formula, case, functional, remark, result
amorphous In-Ga-Zn oxide (In:Ga:Zn = 2:1:3), "O atom (bonded to 2 In and 2 Zn; 2.88 Å from the defect) at interstitial H (charge +1; as a hydroxyl; nearest metals In at 2.7 Å, In at 2.8 Å, Zn at 2.8 Å, Zn at 2.8 Å and Ga at 3.1 Å)", LAK on r2SCAN geometries, such values missed their lab check; a learned potential made the glass; includes a lasting rearrangement of the glass, ¹⁷O C_Q -3.58 MHz
a-InZnO (In:Zn = 5:1), "O atom (bonded to 4 In; 3.06 Å from the defect) at interstitial H (charge -1; as H on metal; nearest metals In at 1.8 Å, In at 2.3 Å, In at 2.4 Å, In at 3.6 Å and In at 3.7 Å)", LAK on r2SCAN geometries, such values missed their lab check; a learned potential made the glass; usually not the lowest form at this charge; includes a lasting rearrangement of the glass, ¹⁷O C_Q 1.84 MHz
amorphous In-Ga oxide (In:Ga = 2:1), "O atom (bonded to 2 In and 1 Ga at 1.85 to 2.16 Å), defect-free, quenched sample 6", r2SCAN with semicore states, such values missed their lab check; a learned potential made the glass, ¹⁷O C_Q 4.70 MHz
a-GaZnO (Ga:Zn = 2:1), "O atom (bonded to 2 Ga and 1 Zn; 2.56 Å from the defect) at an O vacancy with one H 2.8 Å away (charge -1; as H on metal; the missing O was bonded to 2 Ga and 1 Zn; the metals nearest to the vacant site are Ga at 1.5 Å, Ga at 1.5 Å, Zn at 2.6 Å, Ga at 3.5 Å and Zn at 3.5 Å)", r2SCAN, such values missed their lab check; a learned potential made the glass; metals trap two of the electrons, ¹⁷O C_Q 5.03 MHz; asymmetry parameter η of the electric field gradient tensor 0.17